- gaseous MoMeCl4⁺, triplet, rearranged, cation of: tetrachloro(methyl)molybdenum: ωB97X-D3(BJ) zero-point energy 1.192 eV